Simulation summary

Calculations on 3C-SiC (space group F-43m) doped with 3.0×10²¹ cm⁻³ V occupying 6.25% of the Si sites (periodic array of neutral dopants, at the undoped r2SCAN lattice, site symmetry -42m, no spin-orbit coupling) with r2SCAN meta-GGA (remark: not checked against measurements; another form is close in energy, and other methods may prefer it) yield a computed mean energy of the majority-spin V d level in the gap (above the valence band edge) of 1.39 eV, a computed bottom of the majority-spin V d level in the gap (above the valence band edge) of 1.29 eV, a computed top of the majority-spin V d level in the gap (above the valence band edge) of 1.49 eV, a filling of the majority-spin V d level in the gap of 100 % and a share on V of the majority-spin V d level in the gap of 82 %.